compound	symmetry	case	method	remark	result
tetragonal HfCuSi₂	P4/nmm	-	optB88-vdW	-	average DOS within approximately ±0.2 eV of the Fermi level 0.399 states/eV per atom
hexagonal LaPd₂Al₃	P6/mmm	-	rMS-RPBEl	-	average DOS within approximately ±0.2 eV of the Fermi level 0.479 states/eV per atom
hexagonal TiPtGe	P6̄m2	-	MS-B86bl	-	average DOS within approximately ±0.2 eV of the Fermi level 0.401 states/eV per atom
monoclinic InHgBi₂P₂	Pm	lattice fixed to that of InHgBi₂As₂	HSE06 hybrid DFT	-	average DOS within approximately ±0.2 eV of the Fermi level 0.358 states/eV per atom
Ca2CuSi	Fm-3m	-	r2SCAN+SOC	-	average DOS within approximately ±0.2 eV of the Fermi level 0.420 states/eV per atom; ⟨vF⟩ 5.338 10⁵ m/s
monoclinic TaTiC	Cm	lattice fixed to that of TaVC	HISS	-	average DOS within approximately ±0.2 eV of the Fermi level 0.326 states/eV per atom
tetragonal Au₄Zn₂Al	I4/mmm	-	vdW-DF-cx	doubtful: it relaxed to a cell whose proportions differ from the given one's by over 8%	average DOS within approximately ±0.2 eV of the Fermi level 0.295 states/eV per atom
tetragonal AlCoB	P4/nmm	-	DFT-LDA	-	average DOS within approximately ±0.2 eV of the Fermi level 0.424 states/eV per atom